First-principles data

WC predicts that WRu3N4 (space group P-3m1) has a D(E) averaged from about 0.2 eV below to about 0.2 eV above EF of 0.976 states/eV per atom.